Calculated properties

- La₂Sc₃In₂N₇ in R3m: MACE-MPA-0 (machine-learned potential) Hill shear modulus 85.42 GPa, aggregate Young's modulus Y (VRH) 217.5 GPa, second-order elastic constant C11 271.6 GPa, second-order elastic constant C12 97.46 GPa, second-order elastic constant C13 100.8 GPa, second-order elastic constant C33 298.7 GPa
- KNaPbHgCl₆ in R3: PET-MAD-S 1.6 (machine-learned potential) Hill shear modulus 5.40 GPa, aggregate Young's modulus Y (VRH) 15.16 GPa, second-order elastic constant C11 36.44 GPa, second-order elastic constant C12 25.05 GPa, second-order elastic constant C13 21.67 GPa, second-order elastic constant C33 31.60 GPa
- Y₂AgAl₇ in P4̄m2: PET-MAD-S 1.6 (machine-learned potential) Hill shear modulus 28.79 GPa, aggregate Young's modulus Y (VRH) 76.53 GPa, second-order elastic constant C11 107.5 GPa, second-order elastic constant C12 47.17 GPa, second-order elastic constant C13 60.31 GPa, second-order elastic constant C33 128.0 GPa
- AgHgPTe₄ in Pc: SevenNet-l3i5+D3(BJ) (machine-learned potential) Hill shear modulus 7.70 GPa, aggregate Young's modulus Y (VRH) 21.48 GPa, polycrystalline Poisson's ratio ν (Hill average) 0.395, speed of sound (longitudinal, polycrystalline) 2.540 km/s, aggregate shear-wave velocity V_S 1.059 km/s, θ_D from elastic constants 115.6 K
- In5GaTe4 in C2/m: MACE-MPA-0 (machine-learned potential) Hill shear modulus 14.49 GPa, aggregate Young's modulus Y (VRH) 36.24 GPa, max. Γ phonon freq. (computed cell) 107.2 1/cm, mixing enthalpy with respect to R3̄m In₃Te₂ and R3̄m Ga₃Te₂ 4.645 meV/atom, polycrystalline Poisson's ratio ν (Hill average) 0.251, speed of sound (longitudinal, polycrystalline) 2.648 km/s
- Zr2N2O in I4/mmm: r2SCAN Hill shear modulus 40.26 GPa, aggregate Young's modulus Y (VRH) 111.3 GPa, second-order elastic constant C11 192.1 GPa, second-order elastic constant C12 133.1 GPa, second-order elastic constant C13 126.7 GPa
- Ti₄PtAg in P4/mmm: MACE-MPA-0 (machine-learned potential) Hill shear modulus 51.93 GPa, aggregate Young's modulus Y (VRH) 138.6 GPa, second-order elastic constant C11 194.1 GPa, second-order elastic constant C12 106.7 GPa, second-order elastic constant C13 125.7 GPa, second-order elastic constant C33 155.5 GPa
- MgCu2SiSeTe3 in Cm: MACE-MPA-0 (machine-learned potential) Hill shear modulus 18.37 GPa, aggregate Young's modulus Y (VRH) 48.90 GPa, polycrystalline Poisson's ratio ν (Hill average) 0.331, speed of sound (longitudinal, polycrystalline) 3.841 km/s, aggregate shear-wave velocity V_S 1.931 km/s, θ_D from elastic constants 214.9 K
- ordered PbS₀.₃₇₅Se₀.₁₂₅Te₀.₅ in R3̄m: PET-OMat-S (machine-learned potential) Hill shear modulus 21.47 GPa, aggregate Young's modulus Y (VRH) 54.80 GPa, second-order elastic constant C11 68.06 GPa, second-order elastic constant C12 24.69 GPa, second-order elastic constant C13 31.30 GPa, second-order elastic constant C33 56.79 GPa
- MgCd3S4 in P-43m: PET-OMAD-S (machine-learned potential) Hill shear modulus 17.06 GPa, aggregate Young's modulus Y (VRH) 46.65 GPa, second-order elastic constant C11 71.55 GPa, second-order elastic constant C12 52.36 GPa, second-order elastic constant C44 25.07 GPa, polycrystalline Poisson's ratio ν (Hill average) 0.368
- In2AsSb in Pmm2: PBEsol Hill shear modulus 23.06 GPa, aggregate Young's modulus Y (VRH) 59.64 GPa, polycrystalline Poisson's ratio ν (Hill average) 0.293, Vickers hardness (empirical model) 3.482 GPa, speed of sound (longitudinal, polycrystalline) 3.736 km/s, aggregate shear-wave velocity V_S 2.021 km/s
- TiMo₂TaSi₄ in Pmm2: PET-OMat-S (machine-learned potential) Hill shear modulus 64.42 GPa, aggregate Young's modulus Y (VRH) 171.9 GPa, polycrystalline Poisson's ratio ν (Hill average) 0.334, speed of sound (longitudinal, polycrystalline) 5.963 km/s, aggregate shear-wave velocity V_S 2.976 km/s, θ_D from elastic constants 401.2 K
- Cs₂RbIrCl₆ in Fm3̄m: MACE-MPA-0 (machine-learned potential) Hill shear modulus 7.31 GPa, aggregate Young's modulus Y (VRH) 18.96 GPa, second-order elastic constant C11 37.82 GPa, second-order elastic constant C12 4.40 GPa, second-order elastic constant C44 3.88 GPa, polycrystalline Poisson's ratio ν (Hill average) 0.297
- TaWRu₄Rh₂ in C2/m: PET-MAD-S 1.6 (machine-learned potential) Hill shear modulus 126.8 GPa, aggregate Young's modulus Y (VRH) 326.9 GPa, polycrystalline Poisson's ratio ν (Hill average) 0.289, speed of sound (longitudinal, polycrystalline) 5.493 km/s, aggregate shear-wave velocity V_S 2.991 km/s, θ_D from elastic constants 409.4 K
- SnPbTi₂O₆ in I4mm: vdW-DF2 Hill shear modulus 36.42 GPa, aggregate Young's modulus Y (VRH) 91.83 GPa, max. Γ phonon freq. (computed cell) 787.5 1/cm, mixing enthalpy with respect to P4mm PbTiO₃ and P4mm SnTiO₃ -2.662 meV/atom, polycrystalline Poisson's ratio ν (Hill average) 0.261, speed of sound (longitudinal, polycrystalline) 4.409 km/s
- ordered Hg₀.₅Cd₀.₅Se₀.₂₅Te₀.₇₅ in Fmm2: PBEsol Hill shear modulus 14.02 GPa, aggregate Young's modulus Y (VRH) 37.99 GPa, polycrystalline Poisson's ratio ν (Hill average) 0.355, speed of sound (longitudinal, polycrystalline) 3.012 km/s, aggregate shear-wave velocity V_S 1.427 km/s, θ_D from elastic constants 149.3 K
- Ca₂Rh₃Zn in R3̄m: PET-OMat-S (machine-learned potential) Hill shear modulus 40.77 GPa, aggregate Young's modulus Y (VRH) 107.9 GPa, second-order elastic constant C11 172.0 GPa, second-order elastic constant C12 84.30 GPa, second-order elastic constant C13 57.81 GPa, second-order elastic constant C33 174.7 GPa
- Ca₂Mg₃Cu in R3̄m: PET-OMAD-S (machine-learned potential) Hill shear modulus 18.43 GPa, aggregate Young's modulus Y (VRH) 46.88 GPa, second-order elastic constant C11 59.42 GPa, second-order elastic constant C12 24.38 GPa, second-order elastic constant C13 19.51 GPa, second-order elastic constant C33 62.13 GPa
- VNb5N3 in Cm: PET-OMat-S (machine-learned potential) Hill shear modulus 100.7 GPa, aggregate Young's modulus Y (VRH) 264.5 GPa, polycrystalline Poisson's ratio ν (Hill average) 0.314, speed of sound (longitudinal, polycrystalline) 6.928 km/s, aggregate shear-wave velocity V_S 3.609 km/s, θ_D from elastic constants 507.3 K
- Mn2Al3In in Fmmm: PET-OMat-S (machine-learned potential) Hill shear modulus 63.62 GPa, aggregate Young's modulus Y (VRH) 160.2 GPa, max. Γ phonon freq. (computed cell) 371.2 1/cm, mixing enthalpy with respect to P4/mmm MnAl₂ and P4/mmm MnIn₂ 47.73 meV/atom, polycrystalline Poisson's ratio ν (Hill average) 0.259, speed of sound (longitudinal, polycrystalline) 6.318 km/s
- Rb₂KIrO₆ in Fm3̄m: SevenNet-0 (machine-learned potential) Hill shear modulus 6.47 GPa, aggregate Young's modulus Y (VRH) 18.20 GPa, second-order elastic constant C11 69.46 GPa, second-order elastic constant C12 13.80 GPa, second-order elastic constant C44 0.81 GPa, polycrystalline Poisson's ratio ν (Hill average) 0.406
- MoMnFeAl in P4mm: MACE-MPA-0 (machine-learned potential) Hill shear modulus 95.23 GPa, aggregate Young's modulus Y (VRH) 238.5 GPa, second-order elastic constant C11 241.4 GPa, second-order elastic constant C12 115.6 GPa, second-order elastic constant C13 114.7 GPa, second-order elastic constant C33 273.7 GPa
- Ta₄ZrVN₆ in P6̄: MACE-MPA-0 (machine-learned potential) Hill shear modulus 78.92 GPa, aggregate Young's modulus Y (VRH) 213.0 GPa, second-order elastic constant C11 337.9 GPa, second-order elastic constant C12 229.5 GPa, second-order elastic constant C13 143.3 GPa, second-order elastic constant C33 414.3 GPa
- Cs2SnZn2Te4 in C2/m: PET-MAD-S 1.6 (machine-learned potential) Hill shear modulus 13.09 GPa, aggregate Young's modulus Y (VRH) 32.43 GPa, polycrystalline Poisson's ratio ν (Hill average) 0.239, speed of sound (longitudinal, polycrystalline) 2.701 km/s, aggregate shear-wave velocity V_S 1.583 km/s, θ_D from elastic constants 157.9 K